CaIn2I4 (C2/m) / PET-MAD-S 1.6 (machine-learned potential) (remark: without LO-TO splitting) / highest Γ-point phonon frequency: 181 1/cm
cubic Li6PO5F (No. 216) / HSE / me*: 0.65 m_0